Calculated properties

SnSiGe2 in I-42d by DFT (PBEsol) => calculated widest gap near the Fermi level 0.330 eV, calculated gap between filled and empty levels 0.330 eV
W2HfSnS8 in Pmm2 by r2SCAN meta-GGA (remark: doubtful: it includes the strain energy of another functional's geometry) => energy of mixing from WSnS4 and WHfS4 in the Pmma structure 1.013 meV/atom
GeSiO4 (110) in I4_1md, thickness t = 6.5 Å by PBE0 => ionization potential 10.14 eV
Li2GaAlO4 in C2/m by revPBE+D3(BJ) => hole mass (harmonic mean over directions) 1.159 m_e
α-elemental iron (111), thickness t = 5.6 Å by EAM (force field) => surface energy 2.00 J/m² [measured: Fe (Im-3m): mean surface energy = 2.1 J/m² (generally measured just below the melting point)]
SiO2 in I41/amd by DFT (PBEsol) => mean electron mass 0.42 electron masses [measured: SiO2 (amorphous): electron mass = 0.5 m_e (film, tunnelling effective mass, thermally grown thin oxide, Fowler-Nordheim tunnelling)]
Al4SbAs3 in P-43m by PET-MAD-S 1.6 (machine-learned potential) => volume 24.5 Å³ per atom
ZrHf2N4 in Pm by DFT (PBE) => lattice constant a 8.140 Å, lattice constant b 3.631 Å, lattice constant c 8.518 Å
TaRe2 in I4/mmm, substitutional Mo impurity at the Re site (MoRe), 1 out of 18 by MACE-MPA-0 (machine-learned potential) => substitution energy -0.37 eV
Y2ScNbO7 in Cm by DFT (PBE) => mean electron mass 3.34 electron masses
gallium sesquitelluride (11-20) in R-3m, thickness t = 6.1 Å by RPBE (remark: doubtful: it includes the strain energy of another functional's geometry) => surface energy 0.22 J/m²
columbium carbide in P6_3/mmc by DFT (PBE) => density 6.597 g/cm³, mean distance to the nearest neighbour 2.138 Å, mean distance from Nb to its 4 nearest neighbours 2.159 Å [measured: NbC (cubic, Fm-3m): density = 7.82 g/cm³ (theoretical (fully dense))]
Cs2CrS2 in Ibam, substitutional Br impurity at the S site (BrS), with 25% bromine by DFT (PBEsol) (remark: doubtful) => density of states within about 0.4 eV of the Fermi level 0.271 states/eV per atom, spin polarisation near the Fermi level 97.07 %
rutile vanadium(IV) oxide (001), thickness t = 4.2 Å by DFT (PBEsol) => surface energy 1.65 J/m²
WMo3S8 in Pmm2, Cr substituting for Mo (site 3 of 3), 16.7% Cr by HSEsol (remark: doubtful) => calculated widest gap near the Fermi level 1.055 eV, calculated gap between filled and empty levels 1.055 eV
Mg5S3Se2 (010) in Cm, thickness t = 8.2 Å by DFT (PBEsol) => electron affinity 3.35 eV
Sn2PtSe6 in P-3m1, Al substituting for Sn, 1 in 8 by DFT (PBE) (remark: doubtful: it includes the strain energy of another functional's geometry) => substitution energy -1.01 eV
In6Se5S in Cm, 2D sheet, 2L by MACE-MPA-0+D3(BJ) (machine-learned potential) => cleavage energy 0.28 J/m²
gallium(III) phosphate (100) in I-4, thickness t = 9.9 Å by SCAN => ionization potential 8.90 eV
vacancy-ordered double perovskite cesium hexaiodotellurate(IV), (111) slab, thickness t = 13.4 Å by DFT-LDA => ionization potential 5.92 eV
TaNbC2 in P-6, substitutional N impurity at the C site (NC) (next to 3 Nb and 2 Ta), with 16.7% nitrogen by r2SCAN meta-GGA (remark: doubtful: the cell's symmetry or starting geometry may have kept it from a lower structure) => density of states within about 0.4 eV of the Fermi level 0.461 states/eV per atom
Mg2Cd4SeTe5 in Cm by r2SCAN meta-GGA (remark: doubtful: it includes the strain energy of another functional's geometry) => energy of formation -0.76 eV per atom
Y2O3 in Pbcn, (010) surface, 8.7 Å film by DFT (PBE) => surface energy 1.38 J/m² [measured: Y2O3 (cubic, Ia-3): mean surface energy = 1.66 J/m² (surface enthalpy)]
Ga2Al2PAs3 in P3m1 by DFT (PBE) => calculated widest gap near the Fermi level 0.944 eV, calculated gap between filled and empty levels 0.944 eV
HfTiSi2C4 in P3m1, substitutional Ga impurity at the Si site (GaSi) (site 1 of 2), 1 out of 8 by r2SCAN meta-GGA => calculated widest gap near the Fermi level 1.190 eV, calculated gap between filled and empty levels 0.000 eV
NbReSi in P-62m by DFT (PBEsol) => density of states within about 0.4 eV of the Fermi level 0.571 states/eV per atom
In3GaAs4 in R3m, substitutional Sn impurity at the In site (SnIn) (site 3 of 3), 1 out of 12 by DFT (PBE) => lattice constant a 4.312 Å, lattice constant c 42.19 Å, mean distance from the doped site to its 4 nearest neighbours 2.683 Å, change in volume per atom 0.847 %
VMoN2 (11-20) in P6_3/mmc, thickness t = 4.2 Å by DFT-LDA => surface energy 3.20 J/m²
AuAlSe2 in Pmn2_1 by SevenNet-0+D3(BJ) (machine-learned potential) => lowest optical phonon at the zone centre (negative if imaginary) 30.12 cm⁻¹
cubic double perovskite barium magnesium tungstate, substitutional Sb impurity at the Mg site (SbMg), 1 out of 4 by r2SCAN meta-GGA => substitution energy 7.13 eV
HfZr2S6 in P-3m1, (11-20) surface, 9.4 Å film by DFT (PBEsol) => ionization potential 5.13 eV
SrCaF4 in R-3m, substitutional Ag impurity at the Ca site (AgCa), -1.5% biaxial strain in the (0001) plane (cubic {111}), 1 in 4 substituted by DFT (PBEsol) => lattice constant a 3.901 Å, lattice constant c 19.64 Å, mean distance from the doped site to its 8 nearest neighbours 2.380 Å, change in volume per atom 0.493 %